With HSE06@PBE, we obtain for the (010) surface plane of monoclinic Ge2SeSnTe2 (Cm, monoclinic) (4.2 Å slab) a CBM depth below vacuum of 3.78 eV.